Calculated properties

crystal, system, theory, remark, result
amorphous In-Ga-O with In:Ga = 1:2, "O atom (bonded to 3 Ga; 1.62 Å from the defect) at an O vacancy holding two H (charge +2; as one H on metal and a hydroxyl; the missing O was bonded to 2 In and 1 Ga; nearest metals Ga at 1.9 Å, In at 2.3 Å, In at 2.4 Å, In at 3.4 Å and Ga at 3.5 Å)", DFT (r2SCAN), "not checked against measurements; a learned potential made the glass; includes a lasting rearrangement of the glass; without the cell's charged background, about 0.2 eV higher per unit of positive charge; with the core hole its sign may differ", initial-state chemical shift of the O 1s binding energy from its mean in the defect-free film 0.41 eV; initial-state ΔBE(O 1s) vs. the same atom without the defect 0.16 eV
amorphous Ga-Zn-O with Ga:Zn = 5:1, "O atom (neighbours Ga at 1.86 Å (which has 4 O), Ga at 1.90 Å (5 O), Ga at 2.13 Å (5 O), Zn at 2.15 Å (3 O); 3.45 Å from the defect) at an O vacancy (charge 0; the missing O was bonded to 2 Ga and 1 Zn; nearest metals Zn at 1.6 Å, Ga at 1.7 Å, Ga at 1.7 Å, Ga at 3.2 Å and Ga at 3.7 Å)", DFT (r2SCAN), not checked against measurements; a learned potential made the glass; with the core hole its sign may differ, initial-state chemical shift of the O 1s binding energy from its mean in the defect-free film -0.08 eV; initial-state ΔBE(O 1s) vs. the same atom without the defect 0.26 eV
amorphous In-Ga-Zn oxide (In:Ga:Zn = 10:1:1), "O atom (bonded to 3 In and 1 Ga; 3.39 Å from the defect) at an O vacancy holding one H (charge -1; as H on metal; the missing O was bonded to 4 In; nearest metals In at 2.0 Å, In at 2.0 Å, In at 2.5 Å, In at 2.5 Å and Zn at 3.4 Å)", DFT (r2SCAN), "not checked against measurements; a learned potential made the glass; it may ionize in a larger cell; metals trap two of the electrons, and in HSE06 such forms are almost never as stable as charge +1; without the cell's charged background, about 0.2 eV higher per unit of positive charge; with the core hole its sign may differ", initial-state chemical shift of the O 1s binding energy from its mean in the defect-free film -0.24 eV; initial-state ΔBE(O 1s) vs. the same atom without the defect -0.02 eV
low-density amorphous InGaZnO4 (4.75 g/cm³), "O atom (bonded to 1 In and 2 Zn; 3.54 Å from the defect) at an O vacancy with one H 3.0 Å away (charge -1; as H on metal; the missing O was bonded to 2 In and 1 Zn; the metals nearest to the vacant site are In at 1.4 Å, In at 2.4 Å, Zn at 2.6 Å, Ga at 3.1 Å and In at 3.7 Å)", DFT (r2SCAN), "not checked against measurements; a learned potential made the glass; metals trap two of the electrons, and in HSE06 such forms are almost never as stable as charge +1; without the cell's charged background, about 0.2 eV higher per unit of positive charge; with the core hole its sign may differ", initial-state chemical shift of the O 1s binding energy from its mean in the defect-free film -0.61 eV; initial-state ΔBE(O 1s) vs. the same atom without the defect -0.08 eV
non-crystalline Ga2O3, "O atom (bonded to 3 Ga; 3.09 Å from the defect) at an O vacancy (charge 0; the missing O was bonded to 3 Ga; nearest metals Ga at 1.6 Å, Ga at 1.6 Å, Ga at 2.7 Å, Ga at 3.1 Å and Ga at 3.6 Å)", DFT (r2SCAN), not checked against measurements; a learned potential made the glass; with the core hole its sign may differ, initial-state chemical shift of the O 1s binding energy from its mean in the defect-free film -0.58 eV; initial-state ΔBE(O 1s) vs. the same atom without the defect -0.02 eV
amorphous Ga-Zn oxide (Ga:Zn = 1:1), "O atom (neighbours Ga at 1.84 Å (which has 3 O), Ga at 1.87 Å (4 O), Zn at 2.09 Å (4 O); 2.07 Å from the defect) at an O vacancy holding one H (charge +1; as H on metal; the missing O was bonded to 2 Ga and 1 Zn; nearest metals Ga at 1.5 Å, Ga at 2.1 Å, Zn at 2.3 Å, Ga at 3.3 Å and Ga at 3.4 Å)", DFT (r2SCAN), "not checked against measurements; a learned potential made the glass; without the cell's charged background, about 0.2 eV higher per unit of positive charge; with the core hole its sign may differ", initial-state chemical shift of the O 1s binding energy from its mean in the defect-free film 0.17 eV; initial-state ΔBE(O 1s) vs. the same atom without the defect 0.70 eV
amorphous In-Zn-O with In:Zn = 2:1, "O atom (bonded to 3 In and 1 Zn; 3.63 Å from the defect) at an O vacancy (charge +2; the missing O was bonded to 2 In and 2 Zn; nearest metals Zn at 2.1 Å, In at 2.4 Å, Zn at 2.5 Å, In at 2.7 Å and In at 3.2 Å)", DFT (r2SCAN), "not checked against measurements; a learned potential made the glass; without the cell's charged background, about 0.2 eV higher per unit of positive charge; with the core hole its sign may differ", initial-state chemical shift of the O 1s binding energy from its mean in the defect-free film 0.11 eV; initial-state ΔBE(O 1s) vs. the same atom without the defect 0.11 eV
a-InGaZnO (In:Ga:Zn = 3:2:1), "O atom (bonded to 1 In and 2 Ga; 3.11 Å from the defect) at interstitial H (charge -1; as H on metal; nearest metals Ga at 1.7 Å, Ga at 1.9 Å, Ga at 2.8 Å, Ga at 2.9 Å and In at 3.3 Å)", DFT (r2SCAN), "not checked against measurements; a learned potential made the glass; usually not the lowest form at this charge; without the cell's charged background, about 0.2 eV higher per unit of positive charge; with the core hole its sign may differ", initial-state chemical shift of the O 1s binding energy from its mean in the defect-free film -0.11 eV; initial-state ΔBE(O 1s) vs. the same atom without the defect -0.20 eV
a-InGaZnO (In:Ga:Zn = 1:4:1), "O atom (bonded to 2 Ga and 1 Zn; 3.29 Å from the defect) at interstitial H (charge -1; as a hydroxyl; nearest metals Ga at 2.4 Å, Ga at 2.5 Å, Ga at 2.6 Å, Ga at 3.0 Å and In at 3.1 Å)", DFT (r2SCAN), "not checked against measurements; a learned potential made the glass; metals trap two of the electrons, and in HSE06 such forms are almost never as stable as charge +1; without the cell's charged background, about 0.2 eV higher per unit of positive charge; with the core hole its sign may differ", initial-state chemical shift of the O 1s binding energy from its mean in the defect-free film -0.24 eV; initial-state ΔBE(O 1s) vs. the same atom without the defect 0.42 eV
amorphous Ga-Zn-O with Ga:Zn = 2:1, "O atom (bonded to 2 Ga and 2 Zn; 3.77 Å from the defect) at interstitial H (charge +1; as a hydroxyl; nearest metals Ga at 2.3 Å, Ga at 2.6 Å, Ga at 2.7 Å, Ga at 3.1 Å and Ga at 3.3 Å)", DFT (r2SCAN), "not checked against measurements; a learned potential made the glass; includes a lasting rearrangement of the glass; without the cell's charged background, about 0.2 eV higher per unit of positive charge; with the core hole its sign may differ", initial-state chemical shift of the O 1s binding energy from its mean in the defect-free film 0.65 eV; initial-state ΔBE(O 1s) vs. the same atom without the defect 0.69 eV
a-InGaZnO (In:Ga:Zn = 1:1:2), "O atom (neighbours Zn at 1.91 Å (which has 4 O), Zn at 1.93 Å (4 O), In at 2.06 Å (5 O)), defect-free, quenched sample 7", DFT (r2SCAN), not checked against measurements; a learned potential made the glass, initial-state chemical shift of the O 1s binding energy from its mean in the defect-free film -0.25 eV
a-InGaZnO (In:Ga:Zn = 2:3:1), "O atom (bonded to 2 In, 1 Ga and 1 Zn; 3.02 Å from the defect) at interstitial H (charge -1; as a hydroxyl; nearest metals Ga at 2.5 Å, In at 2.7 Å, Ga at 2.9 Å, In at 2.9 Å and Ga at 3.1 Å)", DFT (r2SCAN), "not checked against measurements; a learned potential made the glass; metals trap two of the electrons, and in HSE06 such forms are almost never as stable as charge +1; without the cell's charged background, about 0.2 eV higher per unit of positive charge; with the core hole its sign may differ", initial-state chemical shift of the O 1s binding energy from its mean in the defect-free film -0.23 eV; initial-state ΔBE(O 1s) vs. the same atom without the defect -0.06 eV